compound, space group, theory, remark, result
BiCrO4, Cmcm, r2SCAN+U, -, minimum chromium–oxygen bond distance d_min 1.66 Å; minimum bismuth–oxygen bond distance d_min 2.27 Å
KFe2S2, I4/mmm, r2SCAN shifted to the HSE06 gap, -, ordinary-ray index of refraction at a wavelength of 589 nm 1.94; refractive index at 589 nm for light polarized along c 2.65
Na2Pr4O2Cl9, P2_1/m, r²SCAN, -, incompressibility 35 GPa
Ti6NS2, C2/m, r²SCAN, -, reflectance at 450 nm 54 %; reflectance at 550 nm 56 %; reflectance at 633 nm 56 %; reflectance at 650 nm 57 %
CuBe2GaS4, I-42m, r2SCAN shifted to the HSE06 gap, -, long-wavelength refractive index 2.39; high-frequency relative permittivity 5.70; 589 nm refractive index 2.49; long-wavelength refractive-index anisotropy 0.021; optical anisotropy Δn (589 nm) 0.023; V-number 19
CaPuV2O8, I-4m2, r2SCAN+U, -, depth of the other spin channel's band edge below the valence band maximum 0.20 eV; opposite-spin conduction band edge above the CBM 0.94 eV
Zr2AuIn, Pmmm, r²SCAN, -, Bader partial charge averaged over Zr sites 1.19 e; Bader partial charge averaged over Au sites -1.62 e; Bader partial charge averaged over In sites -0.76 e
CaLa5Se6, C2/m, r2SCAN+rVV10, -, average Bader volume per Ca atom 13.9 Å3; average Bader volume per La atom 23.5 Å3; average Bader volume per Se atom 33.5 Å3
Sc3TiZn4, P4/mmm, r²SCAN, -, maximum sphere-projected spin moment 0.83 μB
CsNaPtBr6, P312, r2SCAN+rVV10, -, n(Cs 5p) per atom summed over filled states 6.0; centroid of the occupied Cs 5p PDOS (E_VBM = 0) -6.85 eV; n(Pt 5d) per atom summed over filled states 8.2; centroid of the occupied Pt 5d PDOS (E_VBM = 0) -3.20 eV; n(Br 4p) per atom summed over filled states 5.4; centroid of the occupied Br 4p PDOS (E_VBM = 0) -1.28 eV
CsAgPmCl5, C2/c, r2SCAN+rVV10, 4f levels left out, ΔE_hull 71 meV/atom; density ρ 3.60 g/cm³
Co3Sn7, Im-3m, r²SCAN, -, density of states at the Fermi level 0.32 per eV per atom
CaAs4, P41212, r2SCAN+rVV10 shifted to the HSE06 gap, -, ordinary-ray index of refraction at a wavelength of 589 nm 3.71; refractive index at 589 nm for light polarized along c 3.68
Hf3Zr3FeSn2, P-62m, r²SCAN, -, V/N 21.2 Å3/atom
Tl4PoSe5, I4/m, r2SCAN+rVV10, -, formation energy per atom -0.31 eV per atom
NaAlVCl6, P-31c, r2SCAN+U, -, EFG tensor eigenvalue Vzz for Na -0.25 ×10²¹ V/m²; Na-site field-gradient asymmetry parameter 0.00; Na quadrupolar coupling magnitude 0.617 MHz; maximum sodium nuclear quadrupole resonance (NQR) frequency 0.309 MHz; EFG tensor eigenvalue Vzz for Al 0.046 ×10²¹ V/m²; Al-site field-gradient asymmetry parameter 0.08